Compound, Symmetry, Case, Method, Remark, Result
"dissociation SiH3N(CH3)2* → N(CH3)2* + SiH3* on the Si-terminated RhSi(011) surface (MnP structure, axis setting b < a < c) precovered with 12.6 Si atoms per nm²", -, supercell area of 1.58 nm², harmonic transition-state theory on RPBE//rev-vdW-DF2, "the surface itself rearranges; the search may have missed a lower arrangement of the layer; DFT didn't follow the whole path; the reactant is unbound in this method, so this means little", log10 of the forward rate coefficient in s⁻¹ at 200 °C 8.1; log10 of the forward rate coefficient in s⁻¹ at 300 °C 8.8; log10 of the forward rate coefficient in s⁻¹ at 400 °C 9.4
amorphous Ga-Zn oxide (Ga:Zn = 2:1), -, "O atom (bonded to 3 Ga; 3.40 Å from the defect) at interstitial H (charge -1; as H on metal; nearest metals Ga at 1.5 Å, Zn at 2.2 Å, Ga at 2.7 Å, Ga at 3.2 Å and Zn at 3.7 Å)", r2SCAN, "not checked against measurements; a learned potential made the glass; usually not the lowest form at this charge; without the cell's charged background, about 0.2 eV higher per unit of positive charge; with the core hole its sign may differ", "initial-state chemical shift of the O 1s binding energy from its mean in the defect-free film 0.02 eV; ΔEB(O 1s, initial state) with respect to the same site in the defect-free cell -0.05 eV"
Mo3Si, #223, "point defect Rh_Mo, rich limits from the elemental reference phases or the onset of spontaneous vacancy formation, neglecting secondary compound phases", optB86b-vdW on r2SCAN geometries, not checked against measurements, "solution energy of Rh under Mo-rich conditions, relative to bulk Rh 0.68 eV; solution energy of Rh under Si-rich conditions, relative to bulk Rh 0.28 eV"
HfC, #225, "Co diffusion via vacancies, C sublattice, paired with V_C, rich limits at the elemental references or the onset of spontaneous vacancy formation, other compounds not considered", r2SCAN, this method missed its lab check; a lower path may be missing; diffusion in real samples may be far faster, diffusion activation energy at the equilibrium vacancy concentration under Hf-rich conditions 2.56 eV; diffusion activation energy at the equilibrium vacancy concentration under C-rich conditions 4.00 eV
fragmentation of adsorbed CH3C(CH3)NCHCH into CH3C(CH3)N and C2H2 adspecies on Al-terminated Ni2Al3(10-11), -, -, harmonic transition-state theory on optB88-vdW//rev-vdW-DF2, the same calculation in rev-vdW-DF2 missed its lab check on barriers, "log10 of the forward rate coefficient in s⁻¹ at 200 °C 6.2; log10 of the forward rate coefficient in s⁻¹ at 300 °C 7.8; log10 of the forward rate coefficient in s⁻¹ at 400 °C 8.9; log10 of the reverse rate constant in s⁻¹ at 300 °C, per site at unit coverages -2.1"
"initially bare amorphous HfO2, after adsorbing 15.1 HF per nm²", -, "removal of one surface atom as HfF4(g), 1.20 nm² cell", HSE06//r2SCAN+rVV10, "not checked against measurements; a rebuilt layer, which a real surface needn't reach; an upper bound; one patch of a glass that a learned potential made", "minimum removal energy over the sites sampled, any ligands coming from the surface 2.76 eV"
Si–Ge oxidation by HO2⁻(aq) in SiGe modeled as the Si(GeH3)(OH)2-GeH3 cluster, -, "additional explicit waters: none, etchant: 1 mol/L, oxidation mechanism: stepwise", r2SCAN-D4/SMD//B3LYP-D4, this method missed its lab check; with so few waters the barrier may be far off; ωB97M-V's barriers for Ge and SiGe are far above those from measured etch rates, Gibbs free energy barrier at 25 °C (largest rise from the reactants or any preceding minimum) 36.7 kJ mol⁻¹; base-10 logarithm of the per-bond Eyring rate in s⁻¹ at 25 °C and an etchant concentration of 1 mol L⁻¹ 6.4
"cerium-doped HfO2 in the polar Pca2_1 phase, Ce on 12.5% of cation sites", -, "(111) film with εxx = εyy = -2% in the film plane, one Hf28Ce4O64 SQS supercell, homogeneous reversal via space group Pbcm, O atoms traversing the cation planes", r2SCAN+rVV10, this method missed its lab check; real films switch at far lower fields, "intrinsic coercive field from the maximum slope of the switching path, forward 17.1 MV/cm; ideal coercive field from the steepest point of the switching energy profile, backward 15.3 MV/cm"
C, #227, "Ga_C at the (111) intrinsic stacking fault, charge state 0, with its electron or hole retained, as under heavy doping", r2SCAN (VASP), -, relaxation volume at a bulk-like site far from the fault plane 10.8 Å³
reaction Hf(CH3O)(MeCp)2(CH3)(NH2)* → Hf(CH3O)(MeCp)2(CH3)* + NH2* on Hf/N-terminated HfN(100), -, -, rev-vdW-DF2, this method puts whole depositions too far uphill, ΔE_rxn (species adsorbed separately) -0.46 eV
ordered In0.25Al0.75P, #215, "point defect Ca_Al, alloy with an ordered atomic arrangement", r2SCAN, -, number of singly occupied orbitals in the 0 charge state 1; number of singly occupied orbitals in the -1 charge state 0.0
reaction Mo(PhEt)2(g) + 8 HCOOH(g) → Mo(s) + PhEt(g) + 16 CO(g) + 13 H2(g), -, PhEt: ethylbenzene, rev-vdW-DF2, "this method missed its lab check, putting depositions too far uphill", ΔE_rxn (electronic) 19.44 eV; ΔG at 200 °C with each gas at 1 bar 1.89 eV; ΔG at 300 °C with each gas at 1 bar -1.06 eV; ΔG at 400 °C with each gas at 1 bar -4.03 eV
bare Pd(111), -, "Zn atom (in C2H5Zn; bonded to C, and to 3 Pd of the surface) of the adsorbed product of the step ZnEt2 → ZnEt* + Et*, coverage 0.95 per nm²", PBEsol ΔSCF on r2SCAN+rVV10 geometries, not checked against measurements; the product may have lower forms, work-function-corrected Zn 2p3/2 core-level shift relative to Zn bonded to 2 C in gaseous ZnEt2 (adsorbate-free surface Φ added) -2.25 eV
normal spinel Al2MgO4, -, "point defect Ar_i, atoms exchanged with reservoirs of the pure elements", rev-vdW-DF2 with HSE06 band edges, not converged with the cell's size; a lower state may be missing; not checked against measurements, defect formation energy at mid-gap 8.83 eV; most stable charge state with the Fermi level at midgap 0.00 e
low quartz (SiO2), -, "Ge_Si-C_Si associate, M_tot = 0 μ_B at q = 0, M_tot = 1 μ_B at q = -1", r2SCAN, one charge is never the lowest (negative U); from an extrapolated curve; such values missed their lab check, "lattice relaxation energy in charge state -1, starting from the relaxed structure of charge state 0 2.64 eV"
carbon-depositing step CCCHCC* → CCHCC* + C* on mixed aluminum/ruthenium-terminated RuAl(110), -, -, r2SCAN+rVV10//rev-vdW-DF2, the same calculation in rev-vdW-DF2 missed its lab check; the slab's lower magnetic state isn't used, Ea from the adsorbed reactant 1.70 eV